DFT results

Li₂MnO₁₄P₄V (P1) / r2SCAN+U / formation energy: -2.52 eV per atom